Simulation summary

A freestanding sheet of WSeTe (+4.5% biaxial strain in its plane) was studied in Stillinger-Weber (force field), where its lowest zone-center optical phonon frequency (negative if imaginary) equals 129.8 1/cm.

Ga5P3As2 in R3m, no. 160 was studied in PBE, where its bulk modulus B0 equals 70 GPa.

cubic ScPb2TaO6 in Fm-3m, no. 225 was studied in SevenNet-l3i5 (machine-learned potential), where its structural energy difference relative to the P4/mmm form equals -22.01 meV atom⁻¹.

Within CHGNet 0.3.0 (machine-learned potential), Sr2ZrMnO6 in P4/mmm, no. 123 is found to have a Voigt–Reuss–Hill shear modulus of 64.59 GPa, a VRH Young's modulus of 167.0 GPa, an elastic tensor component C11 of 240.4 GPa, an elastic tensor component C12 of 70.25 GPa, an elastic tensor component C13 of 78.19 GPa and an elastic tensor component C33 of 276.2 GPa.